bare ruthenium(0001) versus amorphous HfO2, OH coverage 6.7 nm⁻², initial uptake of tetrakis(dimethylamido)hafnium after the inhibitor 1,2,4-triazole (100 Pa; a layer with a one-molecule gap in each cell wherever it stays), precursor at 10 Pa by transition-state theory on optB88-vdW//r2SCAN+rVV10 (no better than guessing on published processes) (remark: r2SCAN+rVV10 missed its lab check on sticking probabilities; first steps on ideal surfaces, not a film's selectivity; one patch of a glass that a learned potential made; this approach missed its lab check on selectivity; uptake on Ru(0001) is rough) → log10 uptake rate on Ru(0001) minus log10 uptake rate on HfO2 at 150 °C 0.4
amorphous SiO2 surface bearing 4.1 OH groups per nm², reaction C8H11O3Si* + H* → C8H12O3Si at a full inhibitor layer of trimethoxy(phenyl)silane (bound by SiPh(OMe)3 + H* → SiC8H11O2* + CH4O; 2.1 per nm²), 1.45 nm² cell by transition-state theory on optB88-vdW//r2SCAN+rVV10 (remark: r2SCAN+rVV10 missed its lab check on layers' densities and losses; one patch of a glass that a learned potential made; the reference surface relaxed to a lower form; the slab has a lower form; with estimated vibrations) → base-10 logarithm of the per-site net rate in s⁻¹ at 150 °C, assuming no competing reactions -16.2, base-10 logarithm of the per-site net rate in s⁻¹ at 250 °C, assuming no competing reactions -9.4, base-10 logarithm of the per-site net rate in s⁻¹ at 350 °C, assuming no competing reactions -4.8, base-10 logarithm of the per-site net rate in s⁻¹ at 450 °C, assuming no competing reactions -1.5
perovskite-phase SrTiO3 with 1 indium and 1 tantalum co-substituted for titanium in every 4 formula units, lowest arrangement found, stress-free, space group P1 by r2SCAN+rVV10 (remark: not checked against measurements) → average bond length dav of Ta 1.976 Å, d_min of Ta bonds 1.952 Å, effective number of neighbours coordinating tantalum 6, largest deviation of Ta from its ideal lattice site 0.03 Å, largest deviation of O from its ideal lattice site 0.50 Å
self-trapped holes (a peroxide at charge +2) in amorphous Ga-Zn oxide (Ga:Zn = 2:1), on atoms within a few Å of an O site at the top of the valence band, originally bonded to Ga at 1.82 Å, Zn at 1.90 Å, Zn at 1.94 Å by HSE06 (remark: a learned potential made the glass; not checked against measurements, and a related check on crystals missed; a single hole may be bound too weakly; one site in one model; a lower form of another sort isn't counted) → effective correlation energy U -1.33 eV